1. hydroxylated bixbyite-type Y₂O₃(111) (3.1 bridging OH nm⁻²), gain peak (mostly the antisymmetric C-H stretch of CH3 bonded to Si; the lower in wavenumber of 2 such) in the infrared difference spectrum (after less before, reacting groups only, field normal to the surface, 20 cm-1 line width) of the step O-H* + SiMe3(NMe2) → O-SiMe3* + HNMe2, 1.9 nm² cell: r2SCAN+rVV10 (remark: not checked against measurements; the product may have lower forms) infrared intensity gained (per cell, as that of one line of the same height) 4.9 km/mol
2. one Cd atom on suspended single-layer 1H-WSe₂ with a pair of neighbouring V_Se in the upper face, where it lands from above, in a periodic sheet of 79 atoms: HSE06+rVV10 on r2SCAN+rVV10 geometries highest filled level relative to the vacuum (on the atom's side) -4.96 eV, lowest empty level relative to the vacuum (on the atom's side) -3.99 eV
3. H-covered Ge(001)-2×1, with its top layer of Si, band of the Si-H stretch of SiH bonded to two Ge (one mode per cell) at the reacting site after the step H* + H* → H2(g) (with both atoms from the first of two neighbouring top atoms that aren't dimerised (SiH-H and SiH-H); each site atom also has an outer H), 2.6 nm² cell: r2SCAN+rVV10 (remark: not checked against measurements; the product may have lower forms) infrared intensity (per cell, field normal to the surface) 17 km/mol
4. clean monoclinic HfO₂(1̄11) surface, ligand transfer O* + WOF4 → O-WOF3* + F*, which hands F to a top Hf atom (originally bonded to 6 O), 1.31 nm² cell: ωB97M-V//r2SCAN+rVV10 (remark: not checked against measurements; a higher saddle may lie on the way; the saddle covers only part of the step; the saddle may be that of another motion) activation barrier (from the adsorbed state) 0.54 eV, transition-state energy (relative to the separated reactants) -2.88 eV, reverse barrier 0.15 eV
5. the transition state of the gas-phase protolysis RhF6 + CH3SH → Rh(CH3S)F5 + HF, quartet path, step 2 of 2: ωB97X-D3(BJ) H-F distance (bond that the reaction forms) 0.98 Å, H-F Mayer bond order (bond that the reaction forms) 0.81
6. P21/c Hf₀.₅Zr₀.₅O₂ with S substituting for 1.56% of the anions, stress-free, one quasi-random Hf16Zr16O63S cell: r2SCAN+rVV10 (remark: not checked against measurements) shortest edge of the pseudocubic cell 5.115 Å, middle edge of the pseudocubic cell 5.242 Å, longest edge of the pseudocubic cell 5.243 Å
7. bare tetragonal SrTiO3(001), TiO2-ended, ordered monolayer of the alcohol C10H5F17O (R-OH → RO* + H*, R = 1H,1H,2H,2H-perfluorodecyl, H* on a surface anion), 1.65 molecules per nm², 1 per cell: rev-vdW-DF2 (remark: this kind of calculation missed its lab check; such changes were mostly too negative) change in work function on coating (the step in the vacuum level, with no band bending) -0.03 eV
8. Mo (space group Im3̄m, No. 229), interstitial B paired with interstitial O, 108-site supercell, 2.84 Å apart, sharing 2 host neighbours, B beside 6 Mo, O beside 4 Mo: r2SCAN change in the relaxation volume on pairing 0.0 Å³, largest displacement of a host atom 0.42 Å, Bader charge of B -0.99 e, shortest B-Mo distance 2.00 Å, Bader charge of O -1.25 e, shortest O-Mo distance 1.95 Å
9. GaAlSb₂ (space group P4̄m2, No. 115), Pb incorporated on the Al sublattice (Pb(Al)), an ordered alloy, with the pure elements as reservoirs: r2SCAN+rVV10 with HSE06 band edges (remark: not checked against measurements) formation energy with Fermi level in mid gap 1.18 eV, most stable charge with Fermi level in mid gap 1 e
10. CaF2(111), reaction Ca* + F* + H(Me2amd)(g) → Ca(Me2amd)* + HF(g) (Me2amd = N,N'-dimethylacetamidinate) at a top Ca atom (originally bonded to 7 F), 1.52 nm² cell: r2SCAN+rVV10 (remark: not checked against measurements) reaction energy of the ligand's uptake 1.32 eV
11. fluorinated β-Ga2O3(010), with 11.6 F per nm², ligand transfer F* + AlCl(CH3)2 → Cl* + AlF(CH3)2, which hands Cl to a top Ga atom (originally bonded to 3 F and 2 O), 1.37 nm² cell: r2SCAN+rVV10 (remark: the surface is metastable, as it has a lower form) zero-point correction to the activation barrier (from the adsorbed state) -0.02 eV, zero-point correction to the transition-state energy (relative to the separated reactants) 0.06 eV, zero-point correction to the adsorption energy before reaction 0.08 eV
12. Si-I, O–Te defect pair (Oᵢ–Te(Si)), charge +1, spin 1/2, about Cs symmetry, nucleus: Si with 4 Si at 2.35 to 2.36 Å, 5.75 Å from the atom with the most spin, mean of 2 alike, the higher in isotropic coupling's size of 2 such: DD-PBE0 on HSE06 geometries (remark: probably depends on the cell's size) net spin on the atom (in its Voronoi cell) 0.006 electrons